{"compound": "GaP (F-43m) with Si replacing 3.12% of the P atoms (7.7×10²⁰ cm⁻³)", "system": "periodic charge-neutral doping, pristine r2SCAN lattice constants", "method": "r2SCAN", "remark": "not checked against measurements", "average linear lattice strain if the cell were allowed to relax [%]": 0.091, "linear lattice dilation per unit dopant density [Å3]": 1.17, "calculated band gap change due to dopant-induced lattice strain alone [eV]": 0.005}
{"compound": "AlAs (F-43m) with 6.25% of the Al atoms replaced by Zn (1.4×10²¹ cm⁻³)", "system": "periodic charge-neutral doping, pristine r2SCAN lattice constants", "method": "r2SCAN", "remark": "not checked against measurements", "average linear lattice strain if the cell were allowed to relax [%]": -0.029, "linear lattice dilation per unit dopant density [Å3]": -0.21, "calculated band gap change due to dopant-induced lattice strain alone [eV]": -0.001}
{"compound": "rutile GeO₂ (P42/mnm) with H at 2.08% of the O positions and a dopant density of 1.5 × 10²¹ /cm³", "system": "periodic charge-neutral doping, pristine r2SCAN lattice constants", "method": "r2SCAN", "remark": "not checked against measurements", "average linear lattice strain if the cell were allowed to relax [%]": 0.359, "eigenstrain along the c axis [%]": 0.234, "strain ⊥ c expected on cell optimisation [%]": 0.421, "linear lattice dilation per unit dopant density [Å3]": 2.40, "calculated band gap change due to dopant-induced lattice strain alone [eV]": -0.138}
{"compound": "AlP (F-43m) with Cd on 3.12% of the Al sites (7.6×10²⁰ cm⁻³)", "system": "periodic array of neutral dopants, at the undoped r2SCAN lattice", "method": "r2SCAN", "remark": "not checked against measurements", "average linear lattice strain if the cell were allowed to relax [%]": 0.217, "linear lattice dilation per unit dopant density [Å3]": 2.86, "calculated band gap change due to dopant-induced lattice strain alone [eV]": 0.012}
{"compound": "Br:CdSe in the wurtzite (P6₃mc) structure at [Br] = 4.9×10²⁰ cm⁻³, i.e. 2.78% of the Se sites", "system": "neutral dopants in a periodic supercell, undoped r2SCAN+rVV10 lattice parameters", "method": "r2SCAN", "remark": "not checked against measurements", "average linear lattice strain if the cell were allowed to relax [%]": 0.280, "eigenstrain along the c axis [%]": 0.363, "strain ⊥ c expected on cell optimisation [%]": 0.239, "linear lattice dilation per unit dopant density [Å3]": 5.74, "calculated band gap change due to dopant-induced lattice strain alone [eV]": -0.022}
{"compound": "H_O-doped α-Ga₂O₃ (R-3c) at 4.17% O-site occupancy (2.6×10^21 cm^-3)", "system": "periodic charge-neutral doping, pristine r2SCAN lattice constants", "method": "r2SCAN", "remark": "not checked against measurements", "average linear lattice strain if the cell were allowed to relax [%]": 0.443, "eigenstrain along the c axis [%]": 0.455, "strain ⊥ c expected on cell optimisation [%]": 0.436, "linear lattice dilation per unit dopant density [Å3]": 1.71, "calculated band gap change due to dopant-induced lattice strain alone [eV]": -0.148}
{"compound": "bromine-doped In₂O₃ (Ia-3) with [Br_O] = 1.9×10²¹ cm⁻³ (4.17% of that sublattice)", "system": "periodic charge-neutral doping, pristine r2SCAN lattice constants", "method": "r2SCAN", "remark": "not checked against measurements", "average linear lattice strain if the cell were allowed to relax [%]": 1.383, "linear lattice dilation per unit dopant density [Å3]": 7.24, "calculated band gap change due to dopant-induced lattice strain alone [eV]": -0.235}
{"compound": "2H-MoTe2 (P63/mmc) with Br on 6.25% of the Te sites (1.6×10²¹ cm⁻³)", "system": "bulk layered crystal, periodic array of neutral dopants, at the undoped r2SCAN+rVV10 lattice, site symmetry m", "method": "r2SCAN+rVV10", "remark": "not checked against measurements; another form is close in energy, and other methods may prefer it", "average linear lattice strain if the cell were allowed to relax [%]": -0.058, "eigenstrain along the c axis [%]": -0.196, "strain ⊥ c expected on cell optimisation [%]": 0.011, "linear lattice dilation per unit dopant density [Å3]": -0.36, "calculated band gap change due to dopant-induced lattice strain alone [eV]": -0.011}
{"compound": "substitutionally Ti-doped Zn₂SnO₄ (P₄₁₂₂) (25% of Sn sites, 3.1×10²¹ cm⁻³)", "system": "periodic charge-neutral doping, pristine r2SCAN lattice constants", "method": "r2SCAN", "remark": "not checked against measurements", "average linear lattice strain if the cell were allowed to relax [%]": -0.524, "eigenstrain along the c axis [%]": -0.654, "strain ⊥ c expected on cell optimisation [%]": -0.459, "linear lattice dilation per unit dopant density [Å3]": -1.70, "calculated band gap change due to dopant-induced lattice strain alone [eV]": 0.069}
{"compound": "InP (F-43m) with Sc on 3.12% of the In sites (6.1×10²⁰ cm⁻³)", "system": "periodic array of neutral dopants, at the undoped r2SCAN+rVV10 lattice", "method": "r2SCAN", "remark": "not checked against measurements", "average linear lattice strain if the cell were allowed to relax [%]": 0.022, "linear lattice dilation per unit dopant density [Å3]": 0.36, "calculated band gap change due to dopant-induced lattice strain alone [eV]": -0.004}
{"compound": "GaP (F-43m) with 6.25% of the P atoms replaced by O (1.5×10²¹ cm⁻³)", "system": "periodic charge-neutral doping, pristine r2SCAN lattice constants", "method": "r2SCAN", "remark": "not checked against measurements", "average linear lattice strain if the cell were allowed to relax [%]": -0.788, "linear lattice dilation per unit dopant density [Å3]": -5.11, "calculated band gap change due to dopant-induced lattice strain alone [eV]": -0.040}